Q: What does optB88-vdW//rev-vdW-DF2 give for the reaction Ir(EtCp)(CO)2* → Ir(EtCp)(CO)* + CO* on Ir(111) precovered with 7.4 O per nm² (periodic surface cell of 1.61 square nanometres) (remark: the same calculation in rev-vdW-DF2 missed its lab check on clean surfaces' barriers; the saddle has no imaginary mode on a rigid slab; it binds differently on the clean surface)?
A: The energy of the transition state less that on the clean surface, both relative to the gas is 1.97 eV.

Q: What does r2SCAN+rVV10//rev-vdW-DF2 give for the reaction CHC* → CH* + C* on Ru/Si-terminated CsCl-type RuSi(110) precovered with 14.4 Si per nm² (0.97 nm² cell) (remark: the same calculation in rev-vdW-DF2 missed its lab check on clean surfaces' barriers; the surface itself rearranges)?
A: The energy of the transition state less that on the clean surface, both relative to the gas is 0.20 eV.